Simulation summary

| Compound | Symmetry | System | Theory | Result |
|---|---|---|---|---|
| YB3C3 | Pmma | - | r2SCAN | bulk modulus 162 GPa |
| orthorhombic Rb2BrCl5(1 1 0) | Pmc2_1, #26 | - | r²SCAN+rVV10 | E_surf 0.21 J/m2 |
| LaNbO4 | P21 | - | at 0 K, r²SCAN | largest linear electro-optic coefficient at constant strain 15.00 pm/V; n³r^S in the optimum orientation 169.4 pm/V; maximum ratio of clamped n³r to the dielectric constant in the field direction 3.97 pm/V |
| tetragonal TaW | P4/nmm, #129 | - | r²SCAN, intrinsic part, bands filled at 300 K | r2SCAN SHC -300 ħ/e S/cm; r2SCAN spin Hall conductivity with spin polarization parallel to the spin current 153 ħ/e S/cm |
| hexagonal Ba3GaN3 | P6_3/m, #176 | - | Meep, on r²SCAN with the gap of HSE06 | wire-grid extinction ratio (ER) at λ = 193 nm 32.9 dB; WGP transmission T (λ = 193 nm) 29 % |
| monoclinic Ge5P6 | C2/m, #12 | temperature: 300 | Boltzmann equation in r²SCAN | BTE-calculated mean phonon thermal conductivity κph at 300 K using the r²SCAN functional 20.16 W/mK; r2SCAN phonon thermal conductivity κph in the direction of poorest heat conduction at 300 K 2.03 W/mK; lattice thermal conductivity anisotropy κ_max/κ_min at 300 K (r2SCAN) 23.0; mean phonon Γ/ω (r2SCAN, 300 K) 0.5 %; relative coherence contribution to the lattice thermal conductivity at 300 K (BTE, r2SCAN) 0.48 % |
| zinc-blende aluminum phosphide | F-43m, #216 | - | PBEsol, with HSE06's band energies | acoustic phonon contribution to electron resistivity (to the nearest 5%) 20 %; electron transport relaxation time τe 120 fs; electron mobility along the highest-mobility axis (full matrix elements) 600 cm²/(V s); magnitude of the Seebeck coefficient at an electron concentration of 10¹⁸ cm⁻³ in that model 400 μV/K; conduction-band density-of-states mass from the HSE06 band structure 0.74 mₑ; electron weighted mobility μw (mobility × DOS mass^(3/2)) 390 cm²/(V s) |
| Ba3TeO6 | Cc | - | r2SCAN | bulk modulus 94 GPa |